Computed values

| formula | case | functional | WBI(Hg–O_carboxyl) | Wiberg bond index (WBI) between Hg and the hydroxo ligand |
|---|---|---|---|---|
| [Hg(C2H3O2)(OH)(H2O)2] dissolved in water | distorted seesaw, singlet, ligand bound by 1 carboxyl O; ligand, in any protonation state: acetate | ωB97M-V/SMD//B3LYP-D4 with no outer waters | 0.33 | 0.46 |